Calculated properties

When hexagonal In1 P3 Ti4 [P6_3/mmc] is calculated with MACE-MPA-0 (machine-learned potential), the E_form is -0.91 eV per atom.

When BaBiSbB2O7 [R3] is calculated with RS-DDH, the computed band gap is 4.28 eV.

We ran r2SCAN on tetragonal Ba1 Ca1 Cu1 Ge3 Zn4 [P-4m2] (biaxially strained by +3% in the (001) plane) and found that its cell volume per atom is 20.3 Å³/atom.

When monoclinic ordered Al2.5Ga0.5P0.5Sb1.5Bi [Cm] is calculated with B1WC, the computed E_g (direct) is 0.842 eV.